First-principles data

Formula & Symmetry & Case & Functional & Remark & Formation energy [eV] \\
\hline
ScHfZr$_{2}$ & P4/mmm, #123 & Sc$_{\mathrm{Hf}}$[0] defect, 32-atom simulation cell, with respect to the elemental phases & PBEsol & - & -0.14 \\
ordered Zr$_{3}$Ga$_{0.5}$Al$_{0.5}$ & P$\bar{6}$m2, #187 & Al$_{\mathrm{Ga}}$[0] defect, 48-atom simulation cell, with respect to the elemental phases & r2SCAN+SOC & - & 0.10 \\
Al1 F1 Na1 O4 P1 & C2/c & neutral interstitial oxygen, 48-atom cell, from the pure elements & r2SCAN+rVV10 & - & 2.45 \\
ordered Ge$_{2.5}$Si$_{4.5}$C & Pmm2, #25 & Cu$_{\mathrm{i}}$[0] defect, 32-atom simulation cell, with respect to the elemental phases & r2SCAN+SOC & doubtful: it includes the strain energy of another functional's geometry & 1.80 \\
TlNiGaF$_{6}$ & P312, #149 & Li$_{\mathrm{i}}$[0] defect, 27-atom simulation cell, with respect to the elemental phases & WC & doubtful: it includes the strain energy of another functional's geometry & -1.69 \\
V7Zn & R-3m & neutral V vacancy (next to 7 V and 1 Zn), 32-atom cell, Zn-rich & PET-MAD-S 1.6 (machine-learned potential) & - & 2.25 \\
Ge$_{6}$STe$_{5}$ & Pm, #6 & V$_{\mathrm{Ge}}$[0] defect (site 3 of 6), 24-atom simulation cell, with respect to the elemental phases & r2SCAN & doubtful & 0.66 \\
Sc4AgAl3 & Pmmm & neutral Sc-on-Al antisite (site 1 of 2), 32-atom cell, from the pure elements & PBEsol & - & 1.09 \\
ScSi$_{2}$TaO$_{8}$ & I$\bar{4}$, #82 & O$_{\mathrm{i}}$[0] defect, 24-atom simulation cell, with respect to the elemental phases & PBEsol & - & 2.51 \\
TiCoSi & P4/nmm, #129 & V$_{\mathrm{Ti}}$[0] defect, 24-atom simulation cell, with respect to the elemental phases & LDA & doubtful: it includes the strain energy of another functional's geometry & 3.96 \\
VIr$_{8}$ & I4/mmm, #139 & neutral vanadium-on-Ir antisite defect (next to 11 Ir and 1 V), V-rich environment, 27 atoms per supercell & HSE06 & doubtful: it includes the strain energy of another functional's geometry & -1.47 \\
ScHf$_{4}$In$_{5}$ & P4/mmm, #123 & N$_{\mathrm{i}}$[0] defect, 40-atom simulation cell, with respect to the elemental phases & r2SCAN & doubtful & -1.12 \\
Mg$_{3}$HfTi$_{2}$N$_{6}$ & C2/m, #12 & V$_{\mathrm{Mg}}$[0] defect (site 1 of 2), 48-atom simulation cell, with respect to the elemental phases & PET-OMat-S (machine-learned potential) & - & 4.89 \\
Ag$_{7}$Al & P4/mmm, #123 & V$_{\mathrm{Al}}$[0] defect, Ag-rich environment, 32 atoms per supercell & r2SCAN & doubtful & 0.58 \\
BaPtBiO$_{6}$ & P312, #149 & Cu$_{\mathrm{i}}$[0] defect, 27-atom simulation cell, with respect to the elemental phases & SevenNet-l3i5 (machine-learned potential) & - & -0.85 \\
ZrPd14Au & P4/mmm & neutral O interstitial, 32-atom cell, from the pure elements & r2SCAN+rVV10 & - & 0.10 \\